{"formula": "ScIn₃N₄", "sg": "R3m, No. 160", "case": "arsenic incorporated on the nitrogen sublattice (As_N) (site 2 of 4), 1 in every 16 substituted", "xc": "HSE", "calculated largest eigenvalue gap in the neighborhood of the Fermi level [eV]": 0.513, "calculated energy gap between occupied and unoccupied states [eV]": 0.513}
{"formula": "MoWFe4Pt6", "sg": "I4/mmm", "xc": "r²SCAN", "ΔH_f [eV/atom]": -0.3}